Computed values

1. Ag2Li4BiSb (P4/nmm): DFT-PBEsol cell volume per atom 17.7 Å³/atom
2. Pb2TiSnO6 (I4/m), +0.5% equibiaxial strain in (110): DFT (LDA) (remark: doubtful) m_h* (harmonic average over directions) 0.577 m_e